Calculated properties

r2SCAN+rVV10 gives an N atom (bonded to 2 C and Zr; one of 2 alike) of intact adsorbed Zr(NEtMe)4 on clean Si(100)-p(2×2) surface with asymmetric dimers (adsorption density 0.42 nm⁻²) (remark: partly dissociated, with a bond stretched by over 18%) a shortest bond length N-C of 1.46 Å, a longest bond length N-C of 1.47 Å, a bond length N-Zr of 2.06 Å and a height above the adsorbate-free surface's top heavy atom of 3.3 Å.
r2SCAN+rVV10 gives an N atom (bonded to 2 C and Si, and to Cu of the surface) of intact adsorbed SiH3(NEt2) on pristine Cu(111) (adsorption density 1.14 nm⁻²) a shortest bond length N-C of 1.48 Å, a longest bond length N-C of 1.49 Å, a bond length N-Si of 1.79 Å, a bond length N-Cu (to the surface) of 2.22 Å and a height above the adsorbate-free surface's top heavy atom of 2.3 Å.
r2SCAN+rVV10 predicts that an N atom (bonded to 2 C and Sn; one of 2 alike) of intact adsorbed Sn(NMe2)4 on bare monoclinic ZrO2(-111) (coverage 0.75 per nm²) has a shortest bond length N-C of 1.43 Å, a longest bond length N-C of 1.44 Å, a bond length N-Sn of 2.07 Å and a height above the adsorbate-free surface's top heavy atom of 2.7 Å.